{"formula": "interstitial O near the interface of amorphous Al2O3 on amorphous InGa3Zn2O8", "case": "1.2 Å into the amorphous Al2O3 from interface 2, bonded to 1 Ga + 1 O + 1 Zn at charge +2, bonded to 2 Al + 1 Zn at charge -2", "xc": "hybrid DFT (HSE06)", "remark": "one site in one model; the glass itself may hold the carrier; its depth differs with its charge; this method missed its lab check", "(+2/+1) charge transition level above the a-InGa3Zn2O8 VBM [eV]": 0.49, "E_CBM(a-InGa3Zn2O8) − ε(+2/+1) [eV]": 2.37, "(+2/+1) charge transition level above the a-Al2O3 VBM [eV]": 0.13, "E_CBM(a-Al2O3) − ε(+2/+1) [eV]": 5.30}
{"formula": "the gas-phase dissociation Rh(SiH3)⁻ → Rh + SiH3⁻", "xc": "ωB97M-V//ωB97X-D3(BJ)", "remark": "not checked against measurements; a ground state's spin is unsure; an atom's spin-orbit lowering may be too small", "dissociation energy D_0 [eV]": 2.87}
{"formula": "α-cristobalite SiO2(101) with 4.9 single silanols per nm²", "case": "etch step (*NH)(*O)2SiF + HF(g) → (*O)2SiF2···*NH2 (HF adding across the Si-N back bond; NH in place of one of the site's O neighbours), 1.63 nm² cell", "xc": "HSE06-D3(BJ)//r2SCAN+rVV10", "remark": "r2SCAN+rVV10 missed its lab check on barriers", "energy barrier from the adsorbed state [eV]": 1.10, "transition-state energy relative to the separated reactants [eV]": 0.65, "E_a,rev [eV]": 1.00}
{"formula": "a-InGaZnO4 (cooling rate 270 K/ps)", "case": "Zn atom (neighbours O at 1.89, 1.92, 2.15 and 2.38 Å; nearest metal Zn at 3.03 Å; 1.73 Å from the defect) at an O vacancy (charge +2; the missing O was bonded to 1 In, 1 Ga and 1 Zn; nearest metals Zn at 1.7 Å, In at 2.1 Å, Ga at 2.9 Å, Zn at 3.2 Å and Zn at 3.5 Å)", "xc": "LAK on r2SCAN geometries", "remark": "such values missed their lab check; a learned potential made the glass; includes a lasting rearrangement of the glass", "QCC C_Q for Zn-67 [MHz]": -38.0, "electric field gradient asymmetry parameter": 0.73}
{"formula": "Si–O bond cleavage in SiF3-OSiH3 (a cluster model of SiO2) by HF2⁻ in aqueous solution", "case": "microsolvated by 3 extra waters, 1 mol/L etchant, associative route", "xc": "PBE0-D3(BJ)/SMD//B3LYP-D4", "remark": "this method missed its lab check; the change with temperature is unreliable; rough, as its top isn't a saddle", "log10 k (Eyring, per bond, k in s⁻¹, 80 °C, 1 M etchant)": 7.1}
{"formula": "cubic RuSi", "sg": "Pm-3m, cubic", "case": "O at an interstitial site", "xc": "RPBE", "remark": "not checked against measurements", "defect formation energy relative to the lowest-energy O site at the Ru-rich limit where a native defect becomes spontaneous [eV]": 1.19, "defect formation energy relative to the lowest-energy O site at the Si-rich limit where a native defect becomes spontaneous [eV]": 2.43, "defect formation energy relative to the lowest-energy O site, with chemical potentials halfway between their extremes [eV]": 1.81}
{"formula": "the gas-phase dissociative electron attachment e⁻ + BCl2(SMe) → BCl(SMe) + Cl⁻", "xc": "B2GP-PLYP-D3(BJ)//ωB97X-D3(BJ)", "remark": "not checked against measurements", "reaction threshold energy from thermochemistry at 0 K [eV]": 1.48}
{"formula": "isolated neutral Ar–Tc diatomic system", "case": "lowest electronic state found, unrestricted calculation", "xc": "scalar-relativistic r2SCAN", "S² expectation value at an internuclear distance of 0.6 Å": 0.76, "S² expectation value at an internuclear distance of 0.7 Å": 0.76, "S² expectation value at an internuclear distance of 0.8 Å": 0.75, "S² expectation value at an internuclear distance of 0.9 Å": 0.75, "S² expectation value at an internuclear distance of 1 Å": 3.76, "S² expectation value at an internuclear distance of 1.1 Å": 3.76}